Calculated properties

In2SSe2 in P-3m1 / rev-vdW-DF2 / enthalpy of formation: -0.5 eV/atom
Y3CuSe6 in P-1 / r²SCAN / a-axis lattice constant: 4.279 Å / cell length b: 6.970 Å / c-axis lattice parameter: 8.762 Å / density: 5.278 g/cm3 / avg. NN distance rNN: 2.624 Å / shortest bond length from Y to its first coordination sphere: 2.851 Å
Rb2HCl in P4/mmm / PBEsol (remark: without LO-TO splitting) / highest optical phonon frequency at Γ: 383 cm-1
4H-Ag, sheared by +4.5% between the [1-100] and [11-20] axes / LDA / density of electronic states g(E) within roughly 0.2 eV on either side of the Fermi level: 0.272 states/eV per atom / average band velocity magnitude at EF: 13.98 10⁵ m/s